Simulation summary

stannite-type Ag2ZnSnS4 | AFQMC on cohesion (against r2SCAN) | correction by AFQMC to the cohesive energy: 0.05 eV per atom
MgAl2Se4 (P-42m, No. 111) | AFQMC on cohesion (against r2SCAN+rVV10) | correction by AFQMC to the cohesive energy: -0.09 eV per atom
LiBe4N3 (P3m1, No. 156) | AFQMC on cohesion (against r2SCAN) | correction by AFQMC to the cohesive energy: -0.11 eV per atom
NaLiS (Pnma, No. 62) | AFQMC on cohesion (against r2SCAN+rVV10) | correction by AFQMC to the cohesive energy: 0.00 eV per atom
MgScZrN3 (R3m, No. 160) | AFQMC on cohesion (against r2SCAN) | correction by AFQMC to the cohesive energy: 0.04 eV per atom
K3Ag3As2 (R-3m, No. 166) | AFQMC on cohesion (against r2SCAN+rVV10) | correction by AFQMC to the cohesive energy: -0.21 eV per atom
AlB2P3 (Imm2, No. 44) | AFQMC on cohesion (against r2SCAN) | correction by AFQMC to the cohesive energy: 0.03 eV per atom
MgZr(BO3)2 (C2/c) | AFQMC on cohesion (against r2SCAN) | correction by AFQMC to the cohesive energy: -0.02 eV per atom